Calculated properties

HSE06 hybrid DFT predicts that a N antisite on the Si site in β-Si3N4 (charge +2, spin 1/2, about Cs symmetry, nucleus: N with 2 Si at 1.72 Å, with the most spin) has a smallest-magnitude principal value of the ¹⁴N hyperfine tensor of -13.2 MHz, a ¹⁴N HFC principal value Aii (second largest in magnitude) of -13.7 MHz, a principal ¹⁴N hyperfine coupling constant of largest magnitude of 99.0 MHz and a core polarisation term of the ¹⁴N isotropic HFCC of -37.0 MHz.